compound	system	functional	remark	ΔΔE_TS (covered − clean, each vs. gas phase) [eV]
HCOOH* → HCOO* + H* step on ruthenium(10-15) carrying 1.2 preadsorbed 1,3-cyclohexadiene (chd) molecules per nm²	1.69 nm² cell, chd: 1,3-cyclohexadiene	rev-vdW-DF2	this method missed its lab check on clean surfaces' barriers; the clean surface's cell may differ in width	0.03
surface step MoO2Br2* + Si* → MoO2Br* + SiBr* on the Si-terminated tetragonal MoSi2(112) surface carrying 16.9 preadsorbed Si per nm²	1.24 nm² cell	rev-vdW-DF2	this method missed its lab check on clean surfaces' barriers; the layer has a lower arrangement that the search missed; the surface itself rearranges; the clean surface was searched harder than the layer	0.30
ALD surface step MoCl5* + Si* → MoCl4* + SiCl* on Mo(321) with 5.4 nm⁻² of preadsorbed Si	1.11 nm² cell	optB88-vdW//rev-vdW-DF2	the same calculation in rev-vdW-DF2 missed its lab check on clean surfaces' barriers; the clean surface was searched harder than the layer; the clean surface's value is doubtful; the top lies below the separated reactants or products	1.74
the reaction (CH3)2NNH2* → N(CH3)2* + NH2* on Ir(111) precovered with 1.9 (MeCp) per nm²	1.61 nm² cell	r2SCAN+rVV10//rev-vdW-DF2	the same calculation in rev-vdW-DF2 missed its lab check on clean surfaces' barriers; the clean surface's cell may differ in width	0.60
the reaction RhCp(CO)2* → Rh(CO)2* + (Cp)* on Rh(211) precovered with 7.9 NH per nm²	1.78 nm² cell	r2SCAN+rVV10//rev-vdW-DF2	the same calculation in rev-vdW-DF2 missed its lab check on clean surfaces' barriers; the slab's lower magnetic state isn't used; the clean surface's value is doubtful	2.52
surface step WCl6* + Si* → WCl5* + SiCl* on the Si-terminated tetragonal WSi2(112) surface carrying 14.5 preadsorbed Si per nm²	1.24 nm² cell	optB88-vdW//rev-vdW-DF2	the same calculation in rev-vdW-DF2 missed its lab check on clean surfaces' barriers; the surface itself rearranges; the search may have missed a lower arrangement of the layer	0.31
decomposition of SiH3N(CH3)2* to SiH2N(CH3)2* + H* on Ru/Si-terminated RuSi(110) in the CsCl structure type, preloaded with 14.4 Si/nm²	0.97 nm² cell	RPBE//rev-vdW-DF2	the surface itself rearranges; it binds differently on the clean surface	1.74
fragmentation of adsorbed Ti(CH3)Cl3 into adsorbed Ti(CH3)Cl2 and one chlorine adatom on the Si-terminated (111) face of C54 TiSi2 precovered with titanium at an areal density of 17.6 atoms/nm²	1.36 nm² cell	rev-vdW-DF2	this method missed its lab check on clean surfaces' barriers; the program warned about an electronic state; the clean surface's value is doubtful	-5.00
reaction Ti(N(CH3)2)2Cl2* → Ti(CH3NCH2)(N(CH3)2)Cl2* + H* on Al-terminated Al3Ti(110) precovered with 17.1 Al per nm²	1.4 nm² cell	rev-vdW-DF2	this method missed its lab check on clean surfaces' barriers; it binds differently on the clean surface	0.98
surface reaction SiH4(ads) → SiH3(ads) + H(ads) on Co/Si-terminated CoSi(100) with 13.7 Si adatoms per nm²	1.17 nm² cell	RPBE//rev-vdW-DF2	it binds differently on the clean surface; the clean surface's value is doubtful	1.43
reaction IrF2* + H* → IrF* + HF* on Si-terminated IrSi(011) (axes b < a < c) precovered with 10.2 F per nm²	1.57 nm² cell	rev-vdW-DF2	this method missed its lab check on clean surfaces' barriers; the layer has a lower arrangement that the search missed; the surface itself rearranges; the search may have missed a lower arrangement of the layer; may include a further rebuilding of the surface; the clean surface's value is doubtful; the top lies below the separated reactants or products	1.26
reaction Ni(iPr-dad)2* → Ni(iPr-dad)* + iPr-dad* on Ni/Si-terminated NiSi(111) precovered with 3.9 CH3 per nm²	1.54 nm² cell, iPr-dad: 1,4-diisopropyl-1,4-diazabutadiene	rev-vdW-DF2	this method missed its lab check on clean surfaces' barriers; the clean surface's value is doubtful; DFT didn't follow the whole path; it binds differently on the clean surface	2.43